DFT results

- InGeTe₃, point defect P_Te in a sheet, 4.17% P substitution: TM work function Φ 5.38 eV
- TiPtCuAl (F-43m), (110) surface, 10.8 Å film: HSE06 work function Φ 4.34 eV
- Ca₂LaIr (Pnma, orthorhombic), (100) surface, slab thickness = 3.8 Å: PBEsol work function Φ 2.67 eV
- V₂WRh (P4/mmm, tetragonal), (110) surface, slab thickness = 4.3 Å: LDA work function Φ 4.51 eV
- IrCo₅ (Cm, monoclinic), (010) surface, slab thickness = 7.6 Å: vdW-DF-cx work function Φ 4.18 eV
- Ba₄SrAu (P2₁/m, monoclinic), (010) surface, slab thickness = 4.2 Å: r2SCAN+D3(BJ)-ATM work function Φ 2.19 eV
- GaSn₂Bi (I4̄2d, tetragonal), (110) surface, slab thickness = 4.5 Å: PBEsol (remark: doubtful) work function Φ 4.13 eV
- TiMn2Al (Fm-3m), (110) surface, 4.2 Å film: PBEsol (remark: doubtful) work function Φ 4.31 eV
- ScTe4, (100) film, about 13 Å thick, with Se for the outermost Te: SCAN+rVV10 work function Φ 5.41 eV
- orthorhombic NiGe (Pnma, orthorhombic), (010) surface, slab thickness = 3.4 Å: r2SCAN work function Φ 4.96 eV
- Lu₂Au₂Sn (P4₂/mnm, tetragonal), (101) surface, slab thickness = 10.5 Å: HISS work function Φ 3.82 eV
- HfAsP (P4/nmm, tetragonal), (100) surface, slab thickness = 10.7 Å: HISS work function Φ 4.50 eV